TiTaCu (P4/nmm) | WC (remark: doubtful: it includes the strain energy of another functional's geometry) | E_form -0.08 eV atom⁻¹
In5AlN3As3 (P31m, No. 157) | r²SCAN | E_form -0.09 eV atom⁻¹